With DFT (r2SCAN), we obtain for an additional lanthanum atom in the amorphous Cu50Zr50 matrix (largest-void insertion with ionic relaxation, mean of the per-site values) (remark: a learned potential made the glass) a Bader charge of La (at the easiest hop's saddle) of 0.54 e, a Bader volume of La (at the easiest hop's saddle) of 23.1 Å³, a magnetic moment of La (at the easiest hop's saddle) of 0 μB and a distance from La to its nearest atom (at the easiest hop's saddle) of 2.79 Å.